{"compound": "TaAl", "system": "slab cut parallel to the (110) plane, around 12 Å thick, {100} surface in the parent cubic setting, substitutional Si on the outermost Al sites", "method": "PBEsol", "density of electronic states g(E) within roughly 0.2 eV on either side of the Fermi level [states/eV per atom]": 0.559}
{"compound": "NiPt", "space_group": "P-6m2", "system": "(11-20) surface, 6.8 Å film", "method": "PBE", "density of electronic states g(E) within roughly 0.2 eV on either side of the Fermi level [states/eV per atom]": 1.509, "electron spin polarization in an energy window around EF [%]": -55.40, "largest single-site spin moment (m_max) [Bohr magnetons]": 0.860}